Sc5MnCu4 [P4/mmm] / BEEF-vdW / N(E) within ~0.2 eV of EF 0.883 states/eV per atom / spin polarization P close to the Fermi level -20.22 % / max. atomic spin moment ms 3.141 μB
ScSnO2 [R-3m] / MACE-MPA-0 (machine-learned potential) / isotropic shear modulus μ (Hill approximation) 49.12 GPa / Young's modulus (Voigt–Reuss–Hill average) 127.6 GPa / second-order elastic constant C11 193.2 GPa / second-order elastic constant C12 66.28 GPa / second-order elastic constant C13 44.16 GPa / second-order elastic constant C33 260.8 GPa
TaNb2CrN2 [P4/nmm], (100) surface, 6.1 Å film / HSE06 / work function Φ 3.56 eV
Ba2Pt4Ga3Sb [C222], neutral Ga_Ba defect, 30-atom host supercell / HSE06 / N(E) within ~0.4 eV of EF 0.345 states/eV per atom